{"compound": "MoO2(acac)2 adsorbed on Mo(110) precovered with 14.3 Al per nm²", "system": "1.75 nm² cell, acac: acetylacetonate", "method": "rev-vdW-DF2", "length of the Mo–C bond in the adsorbed state [Å]": 2.15}